Relaxed structures from a DFT study of Mg on Si's site next to S on C's site in SiC (P63mc); 4H polytype

They can include metastable forms, forms that only their symmetry keeps from distorting, and reference structures, such as a clean host or a free molecule. Many lattices were held, and may come from another functional. Learned potentials proposed many of the starting structures, and made any amorphous part.

A supercell with the defect (47 C, 1 Mg, 1 S and 47 Si atoms), relaxed in r2SCAN:
96
Lattice="9.2337 5.3311 0 -9.2337 5.3311 0 0 5.3311 10.0772" pbc="T T T"
S -1.537 2.666 1.835
C 1.575 2.666 1.88
C -6.151 5.327 1.884
C 3.074 5.327 1.884
C 6.139 5.299 1.885
C -3.096 5.362 1.885
C 0.019 5.363 1.885
C -4.615 7.996 1.887
C -1.538 8.002 1.888
C 1.539 7.996 1.888
C 4.582 7.998 1.88
C 0.018 10.63 1.884
Si -4.621 4.444 2.524
Si 1.545 4.443 2.524
Si 4.598 4.42 2.52
Si -6.126 7.1 2.517
Si -3.084 7.138 2.526
Si 0.008 7.138 2.527
Si 3.051 7.099 2.518
Si -1.538 9.767 2.532
Si 1.561 9.75 2.52
Si 0.208 1.659 2.589
Si -1.538 4.679 2.592
Si 5.951 6.992 2.589
C 1.543 4.438 4.411
C -1.537 4.467 4.432
C -6.153 7.101 4.408
C -3.075 7.114 4.423
C 0 7.114 4.422
C 3.078 7.101 4.408
C 6.137 7.1 4.427
C -4.619 9.768 4.413
C -1.537 9.772 4.425
C 1.544 9.768 4.412
C 4.615 9.769 4.411
C 0.022 12.431 4.427
Si 3.081 5.329 5.045
Si -4.622 7.993 5.04
Si 1.546 7.993 5.04
Si 7.696 8 5.028
Si 3.077 10.66 5.045
Si -3.097 5.34 5.052
Si 0.021 5.34 5.052
Si -7.676 8.001 5.055
Si -1.538 7.998 5.08
Si 4.6 8.001 5.055
Si -3.081 10.652 5.052
Si 0.006 10.651 5.052
C 0.018 5.322 6.912
C -4.636 7.99 6.908
C 1.558 7.99 6.907
C 4.613 7.998 6.926
C -6.153 10.661 6.928
C -3.081 10.68 6.912
C 0.004 10.68 6.911
C 3.075 10.661 6.927
C 6.138 10.652 6.911
C -1.539 13.331 6.911
C 1.542 13.329 6.926
C -1.539 7.997 6.981
Si -1.54 6.157 7.555
Si 1.541 6.222 7.556
Si -6.161 8.887 7.566
Si -3.137 8.918 7.557
Si 0.058 8.918 7.557
Si 3.081 8.888 7.566
Si 6.15 8.881 7.56
Si -4.622 11.558 7.564
Si -1.539 11.551 7.551
Si 1.543 11.558 7.564
Si 4.614 11.553 7.557
Si 0.004 14.213 7.56
C -1.539 5.986 9.373
C 1.534 6.224 9.449
C -3.283 9.006 9.376
C 0.205 9.006 9.374
C -1.538 11.551 9.445
C 4.62 11.554 9.449
C 6.142 8.85 9.452
C -6.194 8.892 9.456
C 3.115 8.892 9.456
C -4.64 11.583 9.455
C 1.563 11.584 9.455
C 0.013 14.183 9.452
Mg -1.539 7.999 9.576
Si -4.637 8.018 10.041
Si 1.56 8.018 10.04
Si 6.163 10.635 10.04
Si -3.105 10.672 10.041
Si 0.029 10.674 10.041
Si -0.007 15.967 10.041
Si 4.618 7.998 10.066
Si -6.159 10.665 10.06
Si 3.083 10.666 10.06
Si -1.538 13.324 10.061
Si 1.538 13.329 10.066

A supercell with the defect (47 C, 1 Mg, 1 S and 47 Si atoms), relaxed in HSE06:
96
Lattice="9.2337 5.3311 0 -9.2337 5.3311 0 0 5.3311 10.0772" pbc="T T T"
S -1.537 2.666 1.843
C 1.575 2.667 1.88
C -6.151 5.327 1.885
C 3.074 5.327 1.885
C 6.139 5.299 1.885
C -3.096 5.362 1.885
C 0.019 5.363 1.885
C -4.615 7.996 1.887
C -1.538 8.002 1.888
C 1.539 7.996 1.888
C 4.581 7.998 1.88
C 0.018 10.63 1.884
Si -4.621 4.443 2.523
Si 1.545 4.443 2.524
Si 4.597 4.419 2.52
Si -6.126 7.099 2.517
Si -3.084 7.139 2.526
Si 0.008 7.138 2.526
Si 3.05 7.099 2.517
Si 1.561 9.75 2.519
Si -1.538 9.767 2.532
Si 0.21 1.658 2.591
Si -1.538 4.682 2.594
Si 5.949 6.99 2.591
C 1.543 4.438 4.411
C -1.537 4.467 4.433
C -6.153 7.101 4.407
C -3.075 7.114 4.422
C 0 7.114 4.422
C 3.079 7.1 4.407
C 6.136 7.1 4.429
C -4.619 9.768 4.412
C -1.537 9.773 4.425
C 1.544 9.768 4.412
C 4.615 9.769 4.411
C 0.023 12.431 4.429
Si 3.081 5.329 5.045
Si -4.623 7.993 5.039
Si 1.546 7.992 5.039
Si 7.696 8 5.028
Si 3.077 10.66 5.045
Si -3.097 5.34 5.051
Si 0.021 5.34 5.052
Si -7.676 8.001 5.056
Si -1.538 7.997 5.079
Si 4.599 8.001 5.056
Si -3.081 10.651 5.052
Si 0.006 10.651 5.052
C 0.018 5.322 6.912
C -4.636 7.989 6.907
C 1.558 7.99 6.907
C 4.613 7.998 6.927
C -6.153 10.661 6.928
C -3.081 10.68 6.912
C 0.004 10.68 6.911
C 3.075 10.661 6.927
C 6.137 10.652 6.912
C -1.539 13.331 6.911
C 1.542 13.329 6.927
C -1.539 7.997 6.979
Si -1.54 6.157 7.554
Si 1.541 6.223 7.557
Si -6.161 8.888 7.566
Si -3.136 8.917 7.555
Si 0.057 8.917 7.555
Si 3.081 8.888 7.566
Si 6.15 8.881 7.56
Si -4.622 11.557 7.565
Si -1.539 11.552 7.551
Si 1.543 11.558 7.565
Si 4.614 11.553 7.557
Si 0.004 14.213 7.56
C -1.539 5.984 9.373
C 1.535 6.224 9.45
C -3.285 9.007 9.375
C 0.207 9.007 9.373
C -1.538 11.551 9.446
C 4.62 11.554 9.449
C 6.142 8.85 9.452
C -6.194 8.892 9.456
C 3.115 8.893 9.456
C -4.64 11.584 9.455
C 1.564 11.585 9.455
C 0.013 14.183 9.453
Mg -1.539 7.999 9.579
Si -4.638 8.018 10.04
Si 1.561 8.018 10.04
Si 6.162 10.634 10.04
Si -3.105 10.674 10.041
Si 0.029 10.675 10.04
Si -0.006 15.966 10.04
Si 4.618 7.998 10.066
Si -6.158 10.665 10.06
Si 3.083 10.666 10.06
Si -1.538 13.325 10.061
Si 1.539 13.33 10.066

A supercell with the defect (47 C, 1 Mg, 1 S and 47 Si atoms), relaxed in PBEsol:
96
Lattice="9.2337 5.3311 0 -9.2337 5.3311 0 0 5.3311 10.0772" pbc="T T T"
S -1.537 2.665 1.829
C 1.576 2.668 1.879
C -6.152 5.328 1.884
C 3.075 5.327 1.884
C 6.14 5.298 1.883
C -3.098 5.362 1.883
C 0.021 5.363 1.883
C -4.615 7.995 1.887
C -1.538 8.002 1.888
C 1.539 7.995 1.888
C 4.58 7.999 1.878
C 0.017 10.628 1.883
Si -4.621 4.443 2.523
Si 1.545 4.443 2.523
Si 4.598 4.42 2.52
Si -6.126 7.099 2.517
Si -3.083 7.138 2.527
Si 0.007 7.138 2.527
Si 3.051 7.099 2.518
Si -1.538 9.767 2.532
Si 1.561 9.75 2.52
Si 0.21 1.658 2.591
Si -1.538 4.681 2.595
Si 5.949 6.991 2.591
C 1.544 4.438 4.411
C -1.537 4.466 4.435
C -6.154 7.1 4.407
C -3.074 7.114 4.422
C -0.001 7.114 4.421
C 3.08 7.1 4.407
C 6.138 7.101 4.43
C -4.618 9.769 4.412
C -1.537 9.772 4.424
C 1.544 9.769 4.412
C 4.615 9.769 4.41
C 0.021 12.432 4.43
Si 3.081 5.329 5.046
Si -4.623 7.992 5.039
Si 1.547 7.992 5.038
Si 7.696 8 5.028
Si 3.077 10.66 5.045
Si -3.098 5.34 5.051
Si 0.022 5.34 5.051
Si -7.676 8.002 5.057
Si -1.538 7.998 5.08
Si 4.6 8.001 5.057
Si -3.081 10.652 5.051
Si 0.005 10.652 5.051
C 0.019 5.322 6.912
C -4.636 7.988 6.907
C 1.558 7.989 6.906
C 4.613 7.998 6.928
C -6.153 10.661 6.929
C -3.081 10.68 6.912
C 0.003 10.68 6.911
C 3.074 10.661 6.928
C 6.136 10.652 6.912
C -1.539 13.332 6.911
C 1.542 13.329 6.928
C -1.539 7.997 6.98
Si -1.54 6.158 7.551
Si 1.541 6.222 7.557
Si -6.16 8.887 7.567
Si -3.137 8.917 7.552
Si 0.057 8.917 7.552
Si 3.08 8.888 7.567
Si 6.15 8.882 7.561
Si -4.621 11.557 7.566
Si -1.539 11.553 7.552
Si 1.542 11.558 7.566
Si 4.613 11.553 7.558
Si 0.003 14.214 7.561
C -1.539 5.984 9.373
C -3.285 9.007 9.375
C 0.208 9.008 9.373
C -1.538 11.552 9.447
C 1.536 6.223 9.451
C 6.142 8.85 9.453
C -6.193 8.892 9.456
C 3.114 8.892 9.457
C -4.639 11.583 9.456
C 1.564 11.585 9.456
C 4.619 11.553 9.45
C 0.013 14.183 9.453
Mg -1.539 7.999 9.571
Si -4.639 8.015 10.042
Si 1.562 8.015 10.042
Si 6.16 10.634 10.042
Si -3.103 10.675 10.043
Si 0.028 10.677 10.042
Si -0.003 15.966 10.042
Si 4.618 7.998 10.068
Si -6.157 10.664 10.061
Si 3.082 10.665 10.061
Si -1.538 13.326 10.062
Si 1.539 13.33 10.067

A supercell with the defect (47 C, 1 Mg, 1 S and 47 Si atoms), relaxed in RPBE:
96
Lattice="9.2337 5.3311 0 -9.2337 5.3311 0 0 5.3311 10.0772" pbc="T T T"
S -1.537 2.666 1.833
C 1.576 2.668 1.878
C -6.152 5.328 1.884
C 3.075 5.327 1.884
C 6.141 5.298 1.883
C -3.098 5.362 1.883
C 0.021 5.363 1.883
C -4.615 7.995 1.888
C -1.538 8.002 1.887
C 1.538 7.995 1.888
C 4.581 8 1.878
C 0.016 10.628 1.883
Si -4.621 4.443 2.523
Si 1.546 4.443 2.524
Si 4.598 4.42 2.52
Si -6.127 7.099 2.518
Si -3.083 7.138 2.527
Si 0.007 7.137 2.527
Si 3.051 7.099 2.518
Si -1.538 9.767 2.532
Si 1.561 9.751 2.52
Si 0.21 1.658 2.591
Si -1.538 4.681 2.595
Si 5.949 6.99 2.591
C 1.544 4.438 4.411
C -1.537 4.466 4.435
C -6.154 7.1 4.407
C -3.074 7.114 4.422
C -0.001 7.114 4.422
C 3.079 7.1 4.407
C 6.138 7.102 4.43
C -4.618 9.769 4.412
C -1.537 9.772 4.424
C 1.544 9.769 4.412
C 4.615 9.769 4.41
C 0.021 12.432 4.43
Si 3.081 5.329 5.045
Si -4.623 7.992 5.038
Si 1.547 7.992 5.038
Si 7.696 8 5.028
Si 3.077 10.66 5.045
Si -3.098 5.34 5.051
Si 0.022 5.34 5.051
Si -7.676 8.002 5.056
Si -1.538 7.998 5.08
Si 4.6 8.001 5.056
Si -3.081 10.652 5.051
Si 0.005 10.652 5.051
C 0.019 5.322 6.912
C -4.636 7.988 6.907
C 1.558 7.989 6.906
C 4.613 7.998 6.928
C -6.153 10.661 6.929
C -3.08 10.68 6.912
C 0.003 10.681 6.911
C 3.074 10.661 6.928
C 6.136 10.652 6.912
C -1.539 13.332 6.912
C 1.542 13.329 6.928
C -1.539 7.997 6.98
Si -1.54 6.157 7.552
Si 1.541 6.222 7.557
Si -6.16 8.887 7.567
Si -3.137 8.917 7.553
Si 0.057 8.917 7.553
Si 3.08 8.888 7.567
Si 6.15 8.882 7.561
Si -4.621 11.557 7.566
Si -1.539 11.552 7.552
Si 1.542 11.558 7.565
Si 4.613 11.553 7.557
Si 0.003 14.214 7.561
C -1.539 5.984 9.374
C -3.285 9.007 9.376
C 0.207 9.007 9.373
C -1.538 11.551 9.446
C 4.62 11.554 9.45
C 1.535 6.224 9.45
C 6.142 8.85 9.453
C -6.194 8.892 9.456
C 3.115 8.892 9.457
C -4.64 11.583 9.456
C 1.564 11.585 9.456
C 0.013 14.183 9.453
Mg -1.539 7.999 9.573
Si -4.638 8.016 10.041
Si 1.562 8.016 10.041
Si 6.161 10.634 10.041
Si -3.103 10.675 10.042
Si 0.028 10.676 10.041
Si -0.004 15.966 10.042
Si 4.618 7.998 10.067
Si -6.157 10.665 10.06
Si 3.082 10.665 10.06
Si -1.538 13.325 10.061
Si 1.538 13.33 10.067
